DFT results

crystal & symmetry & system & theory & Debye temperature from elastic constants [K] \\
\hline
LuSc$_{3}$S$_{3}$O$_{4}$ & #38 & - & MACE-MPA-0+D3(BJ) (machine-learned potential) & 394.7 \\
HfNb$_{3}$ & #123 & - & DFT-HSE06 & 214.3 \\
monoclinic Ag$_{2}$CO$_{3}$ & - & at 4 GPa & DFT-PBEsol & 267.7 \\
La$_{5}$YAl$_{2}$C$_{2}$ & #139 & - & DFT-PBEsol & 298.4 \\
Al$_{2}$CS & #115 & - & DFT-PBEsol & 665.6 \\
BaMgSe$_{2}$ & #194 & - & DFT-PBEsol & 243.5 \\
FrPtH & #63 & - & DFT-PBEsol & 109.9 \\
B2PN & P-4m2 & - & DFT-HSE06 & 1352 \\
La$_{2}$MnCo$_{3}$Ge$_{4}$ & #21 & - & PET-OMat-S (machine-learned potential) & 314.6 \\
orthorhombic MoWTa2P4 & Amm2 & - & DFT-PBEsol & 489.9 \\
Ba$_{2}$Mg$_{2}$CuAg & #74 & - & PET-MAD-S 1.6 (machine-learned potential) & 154.0 \\
SrInCuS$_{3}$ & #63 & - & DFT-PBEsol & 247.9 \\
CaPbTe2 & P4/mmm & - & DFT (LDA) & 209.2 \\
Al2Ir & Pmmm & - & DFT-r2SCAN & 419.9 \\
Ga$_{3}$InNAs$_{3}$ & #25 & - & PET-OMat-S (machine-learned potential) & 308.9 \\
Tl$_{2}$LiAgThO$_{4}$ & #8 & - & PBEsol0+SOC & 177.2 \\
AlSiO$_{3}$ & #162 & - & DFT-PBEsol & 793.7 \\
Ba$_{2}$CuSe$_{3}$ & #71 & - & DFT-PBEsol & 218.7 \\
LiCaP & P-62m & - & DFT-PBEsol & 536.7 \\
Na2Mg2SbBi & P4mm & - & DFT-PBEsol & 206.7 \\
RbBeP & P-6m2 & - & DFT-PBEsol & 384.8 \\
Ba$_{2}$Sr$_{3}$Pd & #71 & - & DFT-HSE06 & 138.4 \\
AgGeNO & #26 & - & MACE-MPA-0 (machine-learned potential) & 334.9 \\
TaNbC$_{2}$ & #59 & - & DFT-PBEsol & 650.3 \\